First-principles data

amorphous In-Ga oxide (In:Ga = 2:1), In atom (bonded to 6 O; 2.55 Å from the defect) at interstitial H (charge +1; as a hydroxyl; nearest metals In at 2.3 Å, In at 2.5 Å, In at 2.8 Å, In at 2.8 Å and In at 2.8 Å)
functional: LAK on r2SCAN geometries
remark: such values missed their lab check, which had only other elements; a learned potential made the glass
C_Q(¹¹⁵In): 228 MHz

amorphous hydrogenated carbon (a-C:H) containing 36 at.% hydrogen (C$_{96}$H$_{54}$ model), reaction C=C + NH3 → C(NH2)-CH of one molecule with one C=C bond, at one 1.32 Å bond picked as typical, with the attacked C bonded to 3 C, and the double bond's other C to 3 C at angles of 116° and 126° to the bond
functional: transition-state theory on r2SCAN+rVV10
remark: not checked against measurements; the glass is a bond-switching model; no tunnelling or back reaction
log10 of the frequency factor in s⁻¹ at 25 °C, zero-point term included: 12.7
common logarithm of the rate constant in s⁻¹ at T = 400 °C, given a molecule neighboring the bond: -14.9
log10 per-bond rate (s⁻¹, equilibrated with 1 bar of gas, 400 °C): -18.1
log10 of the frequency factor in s⁻¹ at 400 °C, zero-point term included: 11.7
common logarithm of the rate constant in s⁻¹ at T = 900 °C, given a molecule neighboring the bond: -3.9
log10 per-bond rate (s⁻¹, equilibrated with 1 bar of gas, 900 °C): -8.1

adsorbate-free Pt(111), reaction Cu(acac)2 → Cu(acac)* + acac* (dissociative adsorption), 1.07 nm² cell
functional: r2SCAN+rVV10
remark: this method missed its lab check on barriers; a higher saddle may lie on the way; crowded by its periodic images; its electronic state is in doubt; the saddle covers only a later part of the step
E$_a$ (relative to the adsorbed state): 0.74 eV
apparent barrier referenced to separated reactants: -2.24 eV

the reaction Co(CO)3* → Co(CO)2* + CO* on Si-terminated CoSi2(111)
functional: RPBE//rev-vdW-DF2
remark: the barrier may be far too high, as the top wasn't joined to the reactant; no saddle, as the path falls straight to the products
energy barrier of the proposed pathway from the adsorbed reactant: 0.52 eV

magnesium aluminate spinel, Pd$_{Mg}$
functional: r2SCAN
remark: the spin is unsure
no. of unpaired e⁻ (charge +3): 1
no. of unpaired e⁻ (charge +2): 2
no. of unpaired e⁻ (charge +1): 3
no. of unpaired e⁻ (charge 0): 2
no. of unpaired e⁻ (charge -1): 1
no. of unpaired e⁻ (charge -2): 0.0

α-alumina (R-3c), Co$_{i}$, charge 0, spin 1/2, about C1 symmetry, nucleus: Al with 5 O at 1.81 to 2.22 Å and 1 Co at 2.07 Å, 2.07 Å from the atom with the most spin
functional: HSE06
remark: this charge is never the stable one; the isotropic part lacks core polarization
²⁷Al isotropic hyperfine coupling constant: -373 MHz
b(²⁷Al) = (A$_∥$ − A$_{iso}$)/2: -9.14 MHz

Al3 Ru2 (I4/mmm), B at a vacancy trap on the Ru sublattice, B next to 4 Ru and 1 Al, one Al atom moved from its own site to a site of Ru, including the vacancy's formation, B taken from B2H6 with release of H2, removed Ru referred to the pure element
functional: PBEsol on rescaled r2SCAN geometries
remark: not checked against measurements
E$_{sol}$ (no ZPE): 2.16 eV
energy of solution corrected for zero-point vibrations using r2SCAN frequencies: 1.82 eV

reaction RhO(EtCp)* → Rh(EtCp)* + O* on Rh(100)
functional: optB88-vdW//rev-vdW-DF2
remark: this method puts whole depositions too far uphill; a bond is so stretched that an adsorbate may be little more than its pieces
ΔE$_{rxn}$ (species adsorbed separately): -0.17 eV

OSG network (SiCOH) of composition Si$_{32}$C$_{16}$O$_{48}$H$_{32}$ whose bridging units are 25% CH$_2$, reaction Si-O + CH3OH → Si-OCH3 + H-O of one molecule with one Si-O bond, at one 1.64 Å bond picked for a low product, with the attacked Si bonded to 3 O and 1 C, and the leaving O to 2 Si at an angle of 135° to the bond
functional: rev-vdW-DF2 on r2SCAN+rVV10 geometries
remark: not checked against measurements; the glass is a bond-switching model
energy of the pre-reaction complex relative to the gas-phase molecule and the bare glass: -0.39 eV

zinc-blende GaAs (F-43m), interstitial W, charge +2, spin 1, about C3v symmetry, nucleus: Ga with 4 As at 2.38 to 2.53 Å and 1 W at 2.69 Å, 2.69 Å from the atom with the most spin, mean of 3 alike
functional: r2SCAN on HSE06 geometries
remark: the isotropic part lacks core polarization; in a test radical the isotropic part was over 25% off the all-electron value
A$_{iso}$(⁶⁹Ga): -55.3 MHz
Ga-69 dipolar hyperfine constant A$_{dip}$ (A∥ = A$_{iso}$ + 2A_dip): -1.25 MHz

amorphous In-Ga-Zn oxide (In:Ga:Zn = 1:1:2), O vacancy with one H 4.0 Å away (charge 0; as H on metal; the missing O was bonded to 2 In and 2 Zn; the metals nearest to the vacant site are Ga at 1.8 Å, In at 2.0 Å, Zn at 2.1 Å, Zn at 2.8 Å and Zn at 3.3 Å)
functional: r2SCAN
remark: not checked against measurements; a learned potential made the glass; this form is never the stable one in HSE06
root-mean-square width of the entire electron spin resonance spectrum arising from indium, gallium and hydrogen hyperfine interactions: 75.0 mT
standard deviation of the full EPR spectrum due to In, Ga and H hyperfine splittings excluding the largest-contributing nucleus: 33.4 mT
spin participation ratio (as a fraction of a cell of about 160 atoms): 0.065

diamond cubic silicon (Fd-3m), Ca$_{i}$, charge 0, spin 1, about C3v symmetry, nucleus: Ca with 10 Si at 2.56 to 2.82 Å, part of the defect and with the most spin
functional: r2SCAN on HSE06 geometries
remark: probably depends on the cell's size
⁴³Ca quadrupolar coupling constant C$_Q$: -0.34 MHz
integrated spin magnetization in the atom's Voronoi volume: 0.118 electrons